We ran r2SCAN+rVV10 on a free-standing (110) film of 8 cation layers cut from polar orthorhombic (Pca21) ZrO2 (polar axis c, bare) (remark: not checked against measurements) and found that its longitudinal surface stress along the 5.08 Å edge of the surface cell (negative if compressive) is -2.30 N/m, its τ_⊥ (surface stress normal to the 5.08 Å cell edge, tension positive) is 0.77 N/m and its magnitude of the surface shear stress along the 5.08 Å cell edge is 0.02 N/m.